Calculated properties

Formula  Space group  System  Theory  Remark  Result
amorphous In-Ga mixed oxide with a molar In-to-Ga ratio of 1:2  -  Ga atom (with a share of the trapped electrons; neighbours O at 1.89, 1.90 and 1.90 Å; nearest metal In at 2.70 Å; 1.47 Å from the defect) at an O vacancy (charge 0; the missing O was bonded to 1 In and 2 Ga; nearest metals Ga at 1.5 Å, In at 1.5 Å, Ga at 2.5 Å, Ga at 3.3 Å and In at 3.4 Å)  HSE06 ΔSCF on r2SCAN geometries  not checked against measurements; a learned potential made the glass  Ga 2p BE shift vs. mean Ga BE of the defect-free film -0.61 eV
ZrB2  P6/mmm  Ir migration by the vacancy mechanism, on Zr's site, paired with a vacancy of Zr  r2SCAN  not checked against measurements; may not be converged with the cell's size  impurity–vacancy binding energy (positive if attractive) 0.56 eV
hydroxylated hexagonal La2O3(0001) with a surface OH concentration of 10.0 × 10¹⁴ cm⁻²  -  reaction OH* + N2H4 → NHNH2* + H2O (surface group's replacement), 1.20 nm² surface cell  HSE06-D3(BJ)//r2SCAN+rVV10  not checked against measurements  adsorption energy before reaction (negative if bound) -0.85 eV; net reaction energy including product desorption, from separated reactants to separated products 0.70 eV; E(separated products, best site found) − E(separated reactants) 0.51 eV; energy of the adsorbed products relative to the separated reactants, before desorption 0.18 eV; energy cost of desorbing the gaseous product from the surface 0.53 eV
(1-102) face of alpha-phase Al2O3, hydroxylated to 4.1 terminally bound and 4.1 bridge-bonded OH per nm²  -  surface O atom (bonded to 3 Al, and to Hf of the adsorbate; 1.3 Å below the adsorbate-free surface's top heavy atom) beside intact adsorbed HfCl4, at a coverage of 0.82/nm²  r2SCAN on r2SCAN+rVV10 geometries  a bond of the surface opens  Bader effective charge of oxygen in the ground state -1.58 e; Bader charge on core-ionised O, counting the hole's positive charge -0.93 e
W  Pm-3n  Hf migration by the vacancy mechanism, on W's site, paired with a vacancy of W  PBEsol on r2SCAN geometries  not checked against measurements  activation energy for migration in the [100] direction 3.53 eV; upper-bound activation energy for migration in three dimensions 3.77 eV; peak energy of the highest impurity–vacancy exchange step, measured from the most strongly bound impurity–vacancy pair 0.34 eV; impurity–vacancy binding energy (positive if attractive) 0.57 eV
initially clean Cu(111) with 1.5 O atoms added per nm²  -  recoil ejection of Cu from the surface, one trajectory following a 6.243 eV push of Cu directly away from the surface along its normal, 9 Cu-Cu and 1 Cu-O bonds holding it, 1.09 Å beneath the uppermost atom, 0.66 nm² cell at 0 K  r2SCAN molecular dynamics  -  F_restoring on Cu at t = 13.57 fs 1.66 eV/Å; F_restoring on Cu at t = 24.73 fs 1.09 eV/Å; F_restoring on Cu at t = 38.92 fs 1.62 eV/Å; F_restoring on Cu at t = 54.69 fs 1.89 eV/Å; F_restoring on Cu at t = 69.46 fs 1.70 eV/Å; F_restoring on Cu at t = 90.45 fs 1.62 eV/Å
gaseous Ga(allyl)Me  -  name: (allyl)(methyl)gallium  binary-encounter-Bethe (BEB) theory on G0W0 levels//ωB97X-D3(BJ)  not checked against measurements  electron energy E_max at peak ionization cross section 70 eV
fluorine-on-oxygen substitutional defect in amorphous indium-gallium-zinc oxide (In:Ga:Zn molar ratio of 1:3:2)  -  -  HSE06  a learned potential made the glass; not checked against measurements; a lower hop is often missed; one hop doesn't show how mobile it is; the sites that gave a value needn't be typical  site-to-site standard deviation of the lowest single-hop migration barrier of F in charge state +1 0.45 eV